Simulation summary

Crystal & Case & Method & Remark & Initial-state chemical shift of the O 1s binding energy from its mean in the defect-free film [eV] & Initial-state O 1s core-level shift (CLS) from the same atom's binding energy in the pristine structure [eV] \\
\hline
glassy InGaZnO$_4$ & O atom (bonded to 2 Ga and 1 Zn; 2.96 Å from the defect) at an O vacancy holding one H (charge -1; as H on metal; the missing O was bonded to 1 Ga and 2 Zn; nearest metals Zn at 1.9 Å, Ga at 2.0 Å, Zn at 2.1 Å, Ga at 2.6 Å and Zn at 2.9 Å) & DFT-r2SCAN & not checked against measurements; a learned potential made the glass; metals trap two of the electrons, and in HSE06 such forms are almost never as stable as charge +1; includes a lasting rearrangement of the glass; without the cell's charged background, about 0.2 eV higher per unit of positive charge; with the core hole its sign may differ & 0.05 & 0.02 \\